Calculated properties

Q: What does r2SCAN+rVV10 give for a surface Ir atom (bonded to 9 Ir, and to Ir of the adsorbate; 1.2 Å below the adsorbate-free surface's top heavy atom; one of 3 alike) beside intact adsorbed (1,3-cyclohexadiene)(methylcyclopentadienyl)iridium on Ir(111), with a quarter layer of O in fcc hollows (2×2) (coverage 0.98 per nm²) (remark: partly dissociated, with a bond stretched by over 18%; a bond of the surface opens)?
A: The shortest bond length Ir-Ir is 2.63 Å, the longest bond length Ir-Ir is 2.75 Å and the bond length Ir-Ir (to the adsorbate) is 2.70 Å.